DFT results

r²SCAN predicts that Au4In3Sb in Pmm2 has a mean Bader basin volume V_Bader of Au of 23.3 Å^3, a mean Bader basin volume V_Bader of In of 18.9 Å^3 and a mean Bader basin volume V_Bader of Sb of 22.3 Å^3. r²SCAN gives Cs2AgPbF6 in Fm-3m a formation energy from the elements of -2.40 eV per atom.